Calculated properties

[MS-B86bl] rhombohedral BiFeO3 (space group R3c), -2% biaxial strain in the (10-10) plane: largest local spin magnetic moment μ_spin = 3.890 μB [experiment: unstrained BiFeO3 (perovskite, R3c): ordered moment 3.7 μB (for Fe, neutron diffraction)]